crystal & symmetry & theory & remark & formation enthalpy [eV atom⁻¹] \\
\hline
AuIn$_4$Ni & P4/mmm, no. 123 & LAK & doubtful: it includes the strain energy of another functional's geometry & -0.18 \\
AuScZn$_2$ & Fm$\bar{3}$m, no. 225 & vdW-DF3-opt1 & doubtful: it includes the strain energy of another functional's geometry & -0.50 \\
ScSe$_2$Y & R3m, no. 160 & mBEEF & - & -1.77 \\
Ag$_4$In$_2$Sc$_5$Ti & I4/mmm, no. 139 & DFT (r2SCAN) & - & -0.31 \\
Nb3VSe10 & P1 & PET-OMat-S (machine-learned potential) & - & -0.48 \\
In$_3$SnSr$_2$ & Cm, no. 8 & PET-OMAD-S (machine-learned potential) & - & -0.50 \\
Ba$_2$Br$_5$ & Ibam, no. 72 & hybrid DFT (HSE06) & - & -2.06 \\
Cd4SSe3 & Pm & WC & doubtful: it includes the strain energy of another functional's geometry & -0.57 \\